DFT results

crystal	system	functional	remark	result
non-crystalline SiO2 with 4.1 surface OH groups per square nanometer	MoCl5 adsorbed on a full inhibitor layer of benzoic acid (bound by PhCOOH + OH* → C7H5O2* + H2O; 3.4 per nm²), 1.45 nm² cell	transition-state theory on r2SCAN+rVV10	not checked against measurements; one patch of a glass that a learned potential made; the slab has a lower form; with estimated vibrations	activation energy for molecular desorption from the Arrhenius equation at 400 °C 0.57 eV; lg(A/s⁻¹) for desorption of the undissociated molecule, T = 400 °C 16.5; decadic logarithm of the molecular desorption rate constant in s⁻¹ at 250 °C 11.0; decadic logarithm of the molecular desorption rate constant in s⁻¹ at 400 °C 12.3; decadic logarithm of the molecular desorption rate constant in s⁻¹ at 550 °C 13.0
a-Al2O3 (7.2 OH/nm²) bearing O-Ru(C6H6)(chd·H)* formed by O-H* + Ru(C6H6)(chd) → O-Ru(C6H6)(chd·H)*	H2 adsorbed, 1.11 nm² cell	transition-state theory on optB88-vdW//r2SCAN+rVV10	not checked against measurements; one patch of a glass that a learned potential made; the slab has a lower form	activation energy for molecular desorption from the Arrhenius equation at 250 °C 0.06 eV; decadic logarithm of the molecular desorption rate constant in s⁻¹ at 150 °C 12.4; decadic logarithm of the molecular desorption rate constant in s⁻¹ at 250 °C 12.6; decadic logarithm of the molecular desorption rate constant in s⁻¹ at 350 °C 12.7; decadic logarithm of the molecular desorption rate constant in s⁻¹ at 450 °C 12.7
amorphous Ta2O5 with 4.7 OH per nm², carrying the product of O-H* + Ru(acac)3 → O-Ru(acac)2* + Hacac	H2 adsorbed, 1.27 nm² cell	transition-state theory on HSE06-D3(BJ)//r2SCAN+rVV10	not checked against measurements; a structure isn't fully relaxed; one patch of a glass that a learned potential made; the slab has a lower form	activation energy for molecular desorption from the Arrhenius equation at 250 °C 0.62 eV; decadic logarithm of the molecular desorption rate constant in s⁻¹ at 150 °C 7.8; decadic logarithm of the molecular desorption rate constant in s⁻¹ at 250 °C 9.2; decadic logarithm of the molecular desorption rate constant in s⁻¹ at 350 °C 10.2; decadic logarithm of the molecular desorption rate constant in s⁻¹ at 450 °C 10.9
clean (110) surface of tungsten	(diisopropylamino)silane adsorbed on a full inhibitor layer of aniline (bound by aniline → C6H6N* + ½ H2; 2.7 per nm²), less one molecule per cell,, 1.48 nm² cell	transition-state theory on rev-vdW-DF2//r2SCAN+rVV10	not checked against measurements; with estimated vibrations	activation energy for molecular desorption from the Arrhenius equation at 250 °C 3.34 eV; decadic logarithm of the molecular desorption rate constant in s⁻¹ at 150 °C -21.1; decadic logarithm of the molecular desorption rate constant in s⁻¹ at 250 °C -13.5; decadic logarithm of the molecular desorption rate constant in s⁻¹ at 350 °C -8.3
NH2/H-terminated Si(100)-(2×1) (one of each per dimer, all NH2 on the same side of the dimer row)	MoCl5 adsorbed, 1.18 nm² cell	transition-state theory on optB88-vdW//r2SCAN+rVV10	not checked against measurements; includes a rearrangement of the surface; the adsorbed molecule has a nearly broken bond	activation energy for molecular desorption from the Arrhenius equation at 250 °C 1.66 eV; decadic logarithm of the molecular desorption rate constant in s⁻¹ at 150 °C -2.0; decadic logarithm of the molecular desorption rate constant in s⁻¹ at 250 °C 1.8; decadic logarithm of the molecular desorption rate constant in s⁻¹ at 350 °C 4.4; decadic logarithm of the molecular desorption rate constant in s⁻¹ at 450 °C 6.2
non-crystalline HfO2 with 6.7 surface OH groups per square nanometer	diethylzinc adsorbed on a full inhibitor layer of aniline (bound by aniline + OH* → C6H6N* + H2O; 4.2 per nm²), less one molecule per cell,, 1.19 nm² cell	transition-state theory on HSE06-D3(BJ)//r2SCAN+rVV10	not checked against measurements; one patch of a glass that a learned potential made; with estimated vibrations	activation energy for molecular desorption from the Arrhenius equation at 250 °C 0.69 eV; decadic logarithm of the molecular desorption rate constant in s⁻¹ at 150 °C 8.8; decadic logarithm of the molecular desorption rate constant in s⁻¹ at 250 °C 10.4; decadic logarithm of the molecular desorption rate constant in s⁻¹ at 350 °C 11.4
monoclinic ZrO2(-111), hydroxylated (4.5 bridging OH per nm²)	(2,4-dimethylpentadienyl)(ethylcyclopentadienyl)ruthenium adsorbed, 1.33 nm² cell	transition-state theory on ωB97M-V//r2SCAN+rVV10	not checked against measurements	activation energy for molecular desorption from the Arrhenius equation at 250 °C 1.04 eV; decadic logarithm of the molecular desorption rate constant in s⁻¹ at 150 °C 5.8; decadic logarithm of the molecular desorption rate constant in s⁻¹ at 250 °C 8.2; decadic logarithm of the molecular desorption rate constant in s⁻¹ at 350 °C 9.7; decadic logarithm of the molecular desorption rate constant in s⁻¹ at 450 °C 10.9
H-terminated Si0.5Ge0.5(100)-(2×1) (one H per dimer atom)	MoCl5 adsorbed, 1.22 nm² cell	transition-state theory on rev-vdW-DF2//r2SCAN+rVV10	not checked against measurements; one random arrangement of the alloy	activation energy for molecular desorption from the Arrhenius equation at 250 °C 0.70 eV; decadic logarithm of the molecular desorption rate constant in s⁻¹ at 150 °C 8.3; decadic logarithm of the molecular desorption rate constant in s⁻¹ at 250 °C 9.9; decadic logarithm of the molecular desorption rate constant in s⁻¹ at 350 °C 11.0; decadic logarithm of the molecular desorption rate constant in s⁻¹ at 450 °C 11.7
Ru(0001)-(2×2)-O (0.25 ML, hcp sites)	MoO2Cl2 adsorbed on a full inhibitor layer of aniline (bound by aniline → C6H6N* + ½ H2; 4.0 per nm²), less one molecule per cell,, 1.76 nm² cell	transition-state theory on rev-vdW-DF2//r2SCAN+rVV10	not checked against measurements; with estimated vibrations	activation energy for molecular desorption from the Arrhenius equation at 400 °C 1.48 eV; decadic logarithm of the molecular desorption rate constant in s⁻¹ at 250 °C 2.8; decadic logarithm of the molecular desorption rate constant in s⁻¹ at 400 °C 6.1; decadic logarithm of the molecular desorption rate constant in s⁻¹ at 550 °C 8.1
clean (110) surface of copper	tricarbonyl(trimethylenemethane)ruthenium adsorbed on a full inhibitor layer of aniline (bound by aniline → C6H6N* + ½ H2; 3.7 per nm²), 1.08 nm² cell	transition-state theory on r2SCAN+rVV10	not checked against measurements; with estimated vibrations	activation energy for molecular desorption from the Arrhenius equation at 250 °C 0.54 eV; lg(A/s⁻¹) for desorption of the undissociated molecule, T = 250 °C 17.6; decadic logarithm of the molecular desorption rate constant in s⁻¹ at 150 °C 11.1; decadic logarithm of the molecular desorption rate constant in s⁻¹ at 250 °C 12.4
clean (100) surface of TiN	Mo(CO)6 adsorbed on a full inhibitor layer of (dimethylamino)dimethyl(octyl)silane (bound by SiMe2(nOct)(NMe2) → SiC12H28N* + ½ H2; 1.1 per nm²), less one molecule per cell,, 1.78 nm² cell	transition-state theory on r2SCAN+rVV10	not checked against measurements; its electronic state is in doubt; with estimated vibrations	activation energy for molecular desorption from the Arrhenius equation at 250 °C 1.83 eV; lg(A/s⁻¹) for desorption of the undissociated molecule, T = 250 °C 18.9; decadic logarithm of the molecular desorption rate constant in s⁻¹ at 150 °C -2.9; decadic logarithm of the molecular desorption rate constant in s⁻¹ at 250 °C 1.3; decadic logarithm of the molecular desorption rate constant in s⁻¹ at 350 °C 4.1
(0001)-oriented hexagonal La2O3 with a hydroxyl-terminated surface carrying 10.0 OH sites per nm²	tetrakis(dimethylamido)hafnium adsorbed on a full inhibitor layer of aniline (bound by aniline + OH* → C6H6N* + H2O; 3.3 per nm²), less one molecule per cell,, 1.20 nm² cell	transition-state theory on optB88-vdW//r2SCAN+rVV10	not checked against measurements; the slab has a lower form; the surface has many forms, and lower ones may exist; with estimated vibrations	activation energy for molecular desorption from the Arrhenius equation at 250 °C 1.04 eV; decadic logarithm of the molecular desorption rate constant in s⁻¹ at 150 °C 6.7; decadic logarithm of the molecular desorption rate constant in s⁻¹ at 250 °C 9.1; decadic logarithm of the molecular desorption rate constant in s⁻¹ at 350 °C 10.7
clean (110) surface of NiAl	methoxo(methyl)bis(methylcyclopentadienyl)hafnium adsorbed, 0.92 nm² cell	transition-state theory on rev-vdW-DF2//r2SCAN+rVV10	not checked against measurements	activation energy for molecular desorption from the Arrhenius equation at 250 °C 0.96 eV; decadic logarithm of the molecular desorption rate constant in s⁻¹ at 150 °C 8.5; decadic logarithm of the molecular desorption rate constant in s⁻¹ at 250 °C 10.7; decadic logarithm of the molecular desorption rate constant in s⁻¹ at 350 °C 12.1; decadic logarithm of the molecular desorption rate constant in s⁻¹ at 450 °C 13.2
clean (100) surface of TiC	tricarbonyl(trimethylenemethane)ruthenium adsorbed on a full inhibitor layer of butanethiol (bound by BuSH → C4H9S* + H*; 2.5 per nm²), less one molecule per cell,, 1.21 nm² cell	transition-state theory on rev-vdW-DF2//r2SCAN+rVV10	not checked against measurements; with estimated vibrations	activation energy for molecular desorption from the Arrhenius equation at 250 °C 1.33 eV; decadic logarithm of the molecular desorption rate constant in s⁻¹ at 150 °C 4.0; decadic logarithm of the molecular desorption rate constant in s⁻¹ at 250 °C 7.1; decadic logarithm of the molecular desorption rate constant in s⁻¹ at 350 °C 9.1
amorphous WO3 with 4.1 OH per nm² (a model of tungsten's native oxide)	MoCl5 adsorbed on a full inhibitor layer of 3-hexyne (bound by hexyne + H* → C6H11*; 2.7 per nm²), 1.46 nm² cell	transition-state theory on rev-vdW-DF2//r2SCAN+rVV10	not checked against measurements; one patch of a glass that a learned potential made; with estimated vibrations	activation energy for molecular desorption from the Arrhenius equation at 400 °C 0.52 eV; decadic logarithm of the molecular desorption rate constant in s⁻¹ at 250 °C 11.5; decadic logarithm of the molecular desorption rate constant in s⁻¹ at 400 °C 12.6
bare Mo(110)	MoO2Cl2 adsorbed on a full inhibitor layer of pinacolborane (bound by HBpin → BC6H12O2* + ½ H2; 2.6 per nm²), 1.54 nm² cell	transition-state theory on r2SCAN+rVV10	not checked against measurements; the adsorbed precursor is ionized, so this holds only at about one per cell; with estimated vibrations	activation energy for molecular desorption from the Arrhenius equation at 400 °C 0.92 eV; lg(A/s⁻¹) for desorption of the undissociated molecule, T = 400 °C 16.4; decadic logarithm of the molecular desorption rate constant in s⁻¹ at 250 °C 7.5; decadic logarithm of the molecular desorption rate constant in s⁻¹ at 400 °C 9.5; decadic logarithm of the molecular desorption rate constant in s⁻¹ at 550 °C 10.8